* Y7Ni2TeSe [No. 44]: r2SCAN+rVV10 (remark: doubtful: it includes the strain energy of another functional's geometry) energy of mixing from Y7Ni2Te2 and Y7Ni2Se2 in the Imm2 structure 1.830 meV/atom